Calculated properties

| compound | space group | case | theory | remark | CBM effective mass [m_e] | experiment |
|---|---|---|---|---|---|---|
| TiSiN2O | Cc | - | rev-vdW-DF2 | doubtful | 3.76 | - |
| LaLuAl2O6 | R3 | (0001) in-plane biaxial strain of -0.5% | PBE | doubtful | 5.41 | - |
| γ-trisilicon tetranitride | - | - | PBEsol+D3 | - | 0.37 | Si3N4 (amorphous): electron mass 0.5 m_e (film, approximate value) |
| ordered Cd0.25Zn0.75S0.25Se0.75 | R3m | under uniaxial strain of -2% in the [1-100] direction | r²SCAN | - | 0.13 | - |
| Li8HfO6 | R-3 | - | PBE | doubtful | 1.53 | - |
| MgCd2Zn3Se6 | P31m | under uniaxial strain of -1.2% in the [1-100] direction | LDA | - | 0.09 | - |
| Ga6PN5 | P31m | - | PBE | - | 0.15 | - |
| BaMgHfTiO6 | F-43m | - | PBEsol | - | 0.35 | - |
| Tl2Na3Ag3Se4 | Cm | - | RPBE | doubtful | 0.57 | - |
| LaBiAl2O6 | P4_2/mcm | at 4 GPa | PBEsol | - | 0.45 | - |
| Na2MoO4 | Fd-3m | -0.5% uniaxial strain along [001] | PBEsol | doubtful | 4.46 | - |
| marcasite-type iron diselenide | Pnnm | - | PBEsol | doubtful: the gap is so narrow that the bands may be inverted | 1.29 | - |
| ordered Na0.5Li0.5TaO3 | R32 | under uniaxial strain of +4.5% in the [1-100] direction | r²SCAN | doubtful | 0.59 | - |
| Ga2Al2SbPAs2 | Aem2 | -3% biaxial strain in the (010) plane | PBEsol | doubtful: the gap is so narrow that the bands may be inverted | 0.14 | - |
| CaFCl | P4/nmm | (001) in-plane biaxial strain of +0.75% | LDA | - | 0.59 | - |
| ilmenite-type zinc metagermanate | R-3 | under uniaxial strain of +2% in the [1-100] direction | PBE | - | 0.21 | - |
| monoclinic ZrO2 | P21/c | +2% biaxial strain in the (001) plane, other dimensions held | PBE | doubtful | 1.55 | - |
| ordered LiTa0.5Nb0.5O3 | R3 | (11-20) in-plane biaxial strain of +0.75% | PBE | - | 1.12 | - |
| rock-salt silver monochloride | Fm-3m | - | WC | - | 0.26 | electron mass 0.431 m_e (polaron mass, cyclotron resonance) |
| ordered Mg0.6Zn0.4S | Immm | uniaxial [010] strain of -3%, laterally clamped | PBE | - | 0.29 | - |
| TlI (thallium monoiodide) | Fm-3m | - | AM05 | - | 0.28 | - |
| BaAl2TiO6 | P4/mmm | - | PBE | - | 0.97 | - |
| BiSeBr (bismuth selenide bromide) | Pnma | - | LDA | - | 0.26 | - |
| ordered InGa0.5Al0.5O3 | R3 | - | LDA | - | 0.22 | - |
| GeSb2STe3 | - | sheet, +3% in-plane uniaxial strain perpendicular to the shortest lattice vector | r²SCAN | doubtful | 0.30 | - |
| ordered SrHf0.5Ti0.5O3 | Pmm2 | under uniaxial strain of +1% in the [010] direction | PBEsol | - | 1.49 | - |
| LaLuTa2S8 | Cm | - | PBE | - | 0.52 | - |
| ordered Cd0.625Zn0.375S0.5Se0.5 | Cm | - | revTPSS | - | 0.11 | - |
| ScGaAl2N4 | P3m1 | -0.5% biaxial strain in the (0001) plane | PBEsol | - | 0.98 | - |
| BaSrHf2O6 | Amm2 | - | PBEsol | - | 0.56 | - |
| Pb3ZrSn2O9 | Pmm2 | (001) in-plane biaxial strain of -0.5% | r²SCAN | - | 0.41 | - |
| ordered SrHf0.5Zr0.5O3 | P4/m | lattice fixed to that of Sr2HfTiO6 | PBEsol | - | 0.48 | - |